Simulation summary

## AlSiCN in Pmn21, (120) surface
r2SCAN+rVV10 results
surface energy σ: 2.81 J m-2

## Ti3Ni4Zn in R-3m, No. 166, (01-18) surface plane
DFT (r2SCAN) results
surface energy σ: 1.82 J m-2